Computed values

- (110) NbVMo<sub>2</sub> surface (space group Fm-3m, no. 225), t<sub>film</sub> = 8.8 Å: WC (remark: doubtful: it includes the strain energy of another functional's geometry) surface energy 2.95 J/m2
- 8H-ZnS (space group P6<sub>3</sub>mc, no. 186), ruthenium substituting for zinc (site 2 of 4), 1 in every 24 substituted: DFT (PBEsol) net spin moment of the cell 2 μB, largest spin moment on one atom 1.083 μB
- Ga<sub>3</sub>Al<sub>3</sub>PAs<sub>5</sub> (space group Pm, no. 6), neutral native aluminum interstitial, 24 atoms per supercell, pure elements as reference: MACE-MPA-0 (machine-learned potential) defect formation energy 1.84 eV
- Sc<sub>3</sub>GaAl<sub>2</sub>N<sub>6</sub> (space group Cm, no. 8), oxygen substituting for nitrogen (next to 3 Al and 1 Sc), 8.33% O doping: DFT (r2SCAN) lattice constant a 11.22 Å, lattice constant b 3.365 Å, lattice constant c 7.691 Å, mean distance from the doped site to its 4 nearest neighbours 2.045 Å, change in volume per atom -1.091 %